First-principles data

Pca2_1 ZrO2 (011) slab in vacuum (8 cation layers), polar axis c, with 3 H2O taken up on each face and 1 × (H⁺ taken off on the positive face and H⁺ added on the negative face) per 38 Å² cell by PBEsol on r²SCAN+rVV10 geometries (remark: not checked against measurements; some molecules are loosely bound and turn easily; sensitive to the arrangement of H) => vacuum level on the side the polarization points toward minus that on the opposite side -0.74 eV
Pca2_1 Hf0.5Zr0.5O2 (101) slab in vacuum (8 cation layers), polar axis c, Hf and Zr in alternate planes, with 3 H2O taken up on each face per 37 Å² cell by r²SCAN+rVV10 (remark: not checked against measurements; it may have no barrier to the lower form; sensitive to the arrangement of H; only metastable) => vacuum level on the side the polarization points toward minus that on the opposite side -2.56 eV